First-principles data

Crystal, Theory, Shortest Al-C bond length (center to ligand) [Å], "Longest Al-C bond length, centre to ligand [Å]", Intrinsic atomic orbital charge on the central Al [e], Q_Bader of the central Al [e], Intramolecular distance between the two central atoms [Å]
gaseous [AlMe2Et]2, PBE0-D3(BJ), 1.959, 2.135, 1.06, 2.34, 2.582